| crystal | space group | system | method | remark | E_surf [J/m²] |
|---|---|---|---|---|---|
| tetragonal Ag3Cu(1 1 0) | No. 123 | thickness t = 6.0 Å | WC | - | 1.38 |
| BeAg2SnTe4 | I-42m | (100) surface, 9.1 Å film | r2SCAN | - | 0.47 |
| rhombohedral AgCu2Al4(10-11) | No. 166 | thickness t = 12.0 Å | HSE06 | doubtful: it includes the strain energy of another functional's geometry | 1.11 |
| orthorhombic Ba2LaO3(0 0 1) | No. 71 | thickness t = 11.5 Å | r2SCAN | - | 0.46 |
| rhombohedral CoRhF6(11-20) | No. 148 | thickness t = 9.9 Å | CHGNet 0.3.0 (machine-learned potential) | - | 0.51 |
| orthorhombic Sc2NiAs(0 1 0) | No. 38 | thickness t = 5.5 Å | HSE06 | doubtful: it includes the strain energy of another functional's geometry | 1.70 |
| trigonal InAlPSb(11-20) | No. 156 | thickness t = 8.5 Å | HSE06 | - | 0.40 |
| tetragonal Ta3Nb4Rh(1 1 0) | No. 123 | thickness t = 6.9 Å | HISS | doubtful: it includes the strain energy of another functional's geometry | 2.67 |